Within LDA (VWN), a Ga4Ni3(1 1 0) slab (C2/m, monoclinic) (t_film = 10.9 Å) (remark: doubtful: it includes the strain energy of another functional's geometry) is found to have a surface energy γ of 1.43 J m-2.
Within GGA-PBEsol, a CuIr2(1 0 1) slab (I4/mcm, tetragonal) (t_film = 5.3 Å) is found to have a surface energy γ of 1.88 J m-2.